Simulation summary

Sc2RuAl (P4/mmm)
functional: r2SCAN
formation enthalpy: -0.56 eV/atom

CaLa6Zn5 (Cmmm)
functional: r2SCAN
formation enthalpy: -0.24 eV/atom

Na2CaCuF6 (P21/c)
functional: r²SCAN+U
formation enthalpy: -3.00 eV/atom

HfAu4Ga (Cmmm)
functional: r2SCAN
formation enthalpy: -0.37 eV/atom

Ba2Pd3ZnSn4 (P-4m2)
functional: r2SCAN
formation enthalpy: -0.68 eV/atom

RbMoO2(AsO4) (Fddd)
functional: r2SCAN
formation enthalpy: -1.88 eV/atom

KCa2PuBr8 (P2/m)
functional: r²SCAN+rVV10
formation enthalpy: -2.08 eV/atom

LaRhIrSi2 (I-4m2)
functional: r2SCAN
formation enthalpy: -1.13 eV/atom